Simulation summary

compound	space group	functional	remark	energy of mixing from Zr2FePtSb2 and Zr2FePtAs2 in the I-42d structure [meV/atom]
monoclinic Zr2FePtSbAs	Cc	MS0	doubtful: it includes the strain energy of another functional's geometry	20.38